crystal & symmetry & system & theory & remark & result \\
\hline
monoclinic ZrO2 & P21/c, #14 & cobalt incorporated on the zirconium sublattice (CoZr), most stable geometry for each charge state & HSE & the supercell may bias an open shell's anisotropy; not checked against measurements & lowest principal value of the force dipole tensor at defect charge q = 0 (positive when it dilates the crystal) -7.2 eV; intermediate eigenvalue of the elastic dipole tensor in charge state 0 (positive for lattice expansion) -3.5 eV; P1 in the 0 charge state (elastic dipole principal values ordered P1 ≥ P2 ≥ P3, positive for dilatation of the crystal) 1.7 eV \\
InGaZnO4 & P2/m, #10 & vacancy-silicon pair (VIn–SiGa), ordered cation distribution, stable (not metastable) configuration for each charge state & r²SCAN & not checked against measurements & lowest principal value of the defect elastic dipole, q = -2, Fermi energy at the valence-band maximum (expansion positive) -7.4 eV; intermediate principal component of the defect elastic dipole in charge state -2, Fermi energy at the valence-band maximum, positive for a defect that expands the host -6.6 eV; P1 in the -2 charge state for EF = Ev (elastic dipole principal values ordered P1 ≥ P2 ≥ P3, positive for dilatation of the crystal) -2.1 eV \\
4H-SiC & - & vacancy-antimony pair (VSi–SbSi), most stable configuration on the diffusion path & HSE & a rival form or path lies close; the supercell may bias an open shell's anisotropy; not checked against measurements & lowest principal value of the defect elastic dipole, q = +1, Fermi energy at the valence-band maximum (expansion positive) -18.5 eV; intermediate principal component of the defect elastic dipole in charge state +1, Fermi energy at the valence-band maximum, positive for a defect that expands the host -1.2 eV; P1 in the +1 charge state for EF = Ev (elastic dipole principal values ordered P1 ≥ P2 ≥ P3, positive for dilatation of the crystal) 11.8 eV \\
beta-Si3N4 & P63/m, #176 & zinc incorporated on the silicon sublattice (ZnSi), most stable geometry for each charge state & DD-r2SCAN & the supercell may bias an open shell's anisotropy; not checked against measurements & lowest principal value of the force dipole tensor at defect charge q = 0 (positive when it dilates the crystal) 10.2 eV; intermediate eigenvalue of the elastic dipole tensor in charge state 0 (positive for lattice expansion) 14.8 eV; P1 in the 0 charge state (elastic dipole principal values ordered P1 ≥ P2 ≥ P3, positive for dilatation of the crystal) 21.2 eV \\
diamond-cubic Ge & Fd-3m, #227 & palladium interstitial (Pd_{i}), most stable configuration on the diffusion path & GGA-PBEsol & the same calculation in r2SCAN missed its lab check & lowest principal value of the force dipole tensor at defect charge q = 0 (positive when it dilates the crystal) 4.6 eV; intermediate eigenvalue of the elastic dipole tensor in charge state 0 (positive for lattice expansion) 6.4 eV; P1 in the 0 charge state (elastic dipole principal values ordered P1 ≥ P2 ≥ P3, positive for dilatation of the crystal) 6.4 eV \\
C54 TiSi2 & - & vacancy-zinc pair (VTi–ZnTi), most stable configuration on the diffusion path & RPBE & not checked against measurements & lowest eigenvalue of the elastic dipole tensor (positive for lattice expansion) -6.0 eV; middle principal value of the elastic dipole tensor Pij (positive = expands the crystal) 0.5 eV; largest principal value of the elastic dipole tensor (positive for lattice expansion) 2.7 eV \\
zircon (ZrSiO4) & - & hydrogen-hydrogen pair (H_{i}–H_{i}), most stable geometry for each charge state & HSE & the pair may not be bound; not checked against measurements & lowest principal value of the defect elastic dipole, q = -2, Fermi energy at the valence-band maximum (expansion positive) 5.0 eV; intermediate principal component of the defect elastic dipole in charge state -2, Fermi energy at the valence-band maximum, positive for a defect that expands the host 11.2 eV; P1 in the -2 charge state for EF = Ev (elastic dipole principal values ordered P1 ≥ P2 ≥ P3, positive for dilatation of the crystal) 14.8 eV \\
wurtzite BeO & P63mc, #186 & vacancy-vacancy pair (VO–VO), most stable geometry for each charge state & r²SCAN & not checked against measurements & lowest principal value of the defect elastic dipole, q = +1, Fermi energy at the valence-band maximum (expansion positive) -3.0 eV; intermediate principal component of the defect elastic dipole in charge state +1, Fermi energy at the valence-band maximum, positive for a defect that expands the host -2.1 eV; P1 in the +1 charge state for EF = Ev (elastic dipole principal values ordered P1 ≥ P2 ≥ P3, positive for dilatation of the crystal) 3.8 eV \\
m-HfO2 & - & vacancy-tungsten pair (VHf–WHf), most stable geometry for each charge state & DD-r2SCAN & not checked against measurements & lowest principal value of the defect elastic dipole, q = -2, Fermi energy at the valence-band maximum (expansion positive) -4.9 eV; intermediate principal component of the defect elastic dipole in charge state -2, Fermi energy at the valence-band maximum, positive for a defect that expands the host -3.4 eV; P1 in the -2 charge state for EF = Ev (elastic dipole principal values ordered P1 ≥ P2 ≥ P3, positive for dilatation of the crystal) 8.3 eV \\
wurtzite AlN & P63mc & B on Al's site next to a vacancy of N, in its lowest form at each charge & DD-r2SCAN & not checked against measurements & lowest principal value of the defect elastic dipole, q = +1, Fermi energy at the valence-band maximum (expansion positive) -20.0 eV; intermediate principal component of the defect elastic dipole in charge state +1, Fermi energy at the valence-band maximum, positive for a defect that expands the host -13.1 eV; P1 in the +1 charge state for EF = Ev (elastic dipole principal values ordered P1 ≥ P2 ≥ P3, positive for dilatation of the crystal) -1.9 eV \\
low quartz (SiO2) & - & aluminum incorporated on the silicon sublattice (AlSi), most stable geometry for each charge state & HSEsol & the supercell may bias an open shell's anisotropy; not checked against measurements & lowest principal value of the force dipole tensor at defect charge q = 0 (positive when it dilates the crystal) -0.6 eV; intermediate eigenvalue of the elastic dipole tensor in charge state 0 (positive for lattice expansion) 1.7 eV; P1 in the 0 charge state (elastic dipole principal values ordered P1 ≥ P2 ≥ P3, positive for dilatation of the crystal) 3.5 eV \\
bixbyite In2O3 & - & vacancy-nitrogen pair (VIn–NO), most stable geometry for each charge state & HSE & not checked against measurements & lowest principal value of the defect elastic dipole, q = +2, Fermi energy at the valence-band maximum (expansion positive) 2.6 eV; intermediate principal component of the defect elastic dipole in charge state +2, Fermi energy at the valence-band maximum, positive for a defect that expands the host 5.3 eV; P1 in the +2 charge state for EF = Ev (elastic dipole principal values ordered P1 ≥ P2 ≥ P3, positive for dilatation of the crystal) 6.5 eV \\
Si2N2O & Cmc21, #36 & iron incorporated on the silicon sublattice (FeSi), most stable geometry for each charge state & r²SCAN & the supercell may bias an open shell's anisotropy; not checked against measurements & lowest principal value of the defect elastic dipole, q = -2, Fermi energy at the valence-band maximum (expansion positive) 8.9 eV; intermediate principal component of the defect elastic dipole in charge state -2, Fermi energy at the valence-band maximum, positive for a defect that expands the host 15.0 eV; P1 in the -2 charge state for EF = Ev (elastic dipole principal values ordered P1 ≥ P2 ≥ P3, positive for dilatation of the crystal) 18.8 eV \\
β-Ga2O3 & C2/m, #12 & germanium incorporated on the gallium sublattice (GeGa), most stable geometry for each charge state & r²SCAN & not checked against measurements & lowest principal value of the defect elastic dipole, q = +1, Fermi energy at the valence-band maximum (expansion positive) -1.8 eV; intermediate principal component of the defect elastic dipole in charge state +1, Fermi energy at the valence-band maximum, positive for a defect that expands the host -1.0 eV; P1 in the +1 charge state for EF = Ev (elastic dipole principal values ordered P1 ≥ P2 ≥ P3, positive for dilatation of the crystal) -0.5 eV \\
alpha-Al2O3 & R-3c & interstitial W, in its lowest form at each charge & DD-r2SCAN & the supercell may bias an open shell's anisotropy; not checked against measurements & lowest principal value of the defect elastic dipole, q = +1, Fermi energy at the valence-band maximum (expansion positive) 28.4 eV; intermediate principal component of the defect elastic dipole in charge state +1, Fermi energy at the valence-band maximum, positive for a defect that expands the host 31.3 eV; P1 in the +1 charge state for EF = Ev (elastic dipole principal values ordered P1 ≥ P2 ≥ P3, positive for dilatation of the crystal) 39.7 eV \\
wurtzite ZnO & P63mc & As on Zn's site, in its lowest form at each charge & HSE & not checked against measurements & lowest principal value of the defect elastic dipole, q = +3, Fermi energy at the valence-band maximum (expansion positive) 11.5 eV; intermediate principal component of the defect elastic dipole in charge state +3, Fermi energy at the valence-band maximum, positive for a defect that expands the host 15.3 eV; P1 in the +3 charge state for EF = Ev (elastic dipole principal values ordered P1 ≥ P2 ≥ P3, positive for dilatation of the crystal) 15.3 eV \\